Calculated properties

r2SCAN run on Ba₆Y₂Al₄O₁₅ in #5 finished: bulk modulus K = 104 GPa; vs lab value: Ba6Y2Al4O15 (phase not stated): bulk modulus = 89.8 GPa (ceramic)
r2SCAN run on Ir₄Ge₃ in #11 finished: formation energy per atom = -0.3 eV atom⁻¹
r2SCAN+U run on NiZr2O5 in P-1 finished: cell volume per atom = 11 A^3/atom
r2SCAN run on KBa₅Ni₆O₁₈ in #189 (remark: the magnetic order is undecided) finished: largest atomic magnetic moment = 0.07 μB, μ0M = 0.03 T, abs((N_↑ − N_↓)/(N_↑ + N_↓)) at EF = 69 %, energy gain of the FM state over the most stable alternative spin configuration = 2 meV per magnetic atom
r2SCAN run on TiRu₂ in #11 finished: formation energy per atom = -0.5 eV atom⁻¹
r2SCAN run on Sc₂ZrO in #65 finished: magnetic moment per atom = 0.0 μ_B/atom
r2SCAN run on NaLiHgO₂ in #129 finished: formation energy per atom = -1.3 eV atom⁻¹
r2SCAN run on SnSi₆ in #12 finished: formation energy per atom = 0.0 eV atom⁻¹
r2SCAN run on GdNbSiN₄ in #62 finished: formation energy per atom = -1.3 eV atom⁻¹
DD-r2SCANH run on K2NiF4-type dicalcium silicate in #139 finished: energy by which the lowest direct gap exceeds the band gap with the DD-r2SCANH functional = 0.83 eV
r2SCAN run on TcMn2Fe in Pmmm finished: formation energy per atom = 0.1 eV atom⁻¹
the RPA on formation and cohesion (on r2SCAN's orbitals) run on ScAl2B6 in P6/mmm finished: E_coh (RPA) = 5.22 eV atom⁻¹, E_f (RPA) = -0.33 eV atom⁻¹
PBEsol+DMFT at 600 K with a fixed double counting, paramagnetic run on LaMn4Sb12 in Im-3, double counting: fixed, kelvin: 600 finished: DMFT-calculated electronic gap of the paramagnet = 0.0 eV, long-time μ_loc (DMFT) = 2.80 μB, DMFT local moment μ_loc (instantaneous) = 3.13 μB
r2SCAN+U run on CoAl2TiO6 in R-3m finished: theoretical band-gap energy = 0.0 eV
r2SCAN+rVV10 run on Sc₂Te₂Se in #12 finished: theoretical band-gap energy = 0.3 eV
derived from diffusion Monte Carlo on cohesion (with LDA's fixed nodes) and from the RPA on formation and cohesion (on r2SCAN's orbitals) run on B2N2Se in P1 finished: RPA underestimation of the cohesive energy = 0.31 eV atom⁻¹
r2SCAN run on Co₄Sn₅ in #12, spin polarization neglected finished: mass density = 8.92 g/cm³, cohesive energy (E_coh) = 3.79 eV atom⁻¹, D(EF) = 0.834 per eV per atom
r2SCAN run on FeCoPt₂ in #139 finished: bulk modulus K = 220 GPa
r2SCAN+U run on CrO(PO₄) in #85 finished: cell volume per atom = 12 A^3/atom
r2SCAN+rVV10 run on FeBi in P63/mmc finished: mass density = 10.41 g/cm³, energy relative to competing phases = 352 meV/atom, cohesive energy (E_coh) = 3.38 eV atom⁻¹, D(EF) = 0.46 per eV per atom
r2SCAN run on Sr₂Pb₂HoCu₃O₈ in #123 finished: transport spin polarization for the optimal current direction = 0.00 %, max. AM spin splitting = 0.00 eV, average altermagnetic spin splitting = 0.000 eV
r2SCAN+rVV10 run on Hf₃O₇ in #12 (remark: the magnetic order is undecided) finished: magnetic moment per atom = 0.0 μ_B/atom
r2SCAN+U+rVV10 run on NiZrF7 in P21/c finished: theoretical smallest valence-to-conduction band separation at the same k-point = 1.53 eV
r2SCANh run on Cs₃NaGa₄Te₆ in #12 finished: theoretical band-gap energy = 1.8 eV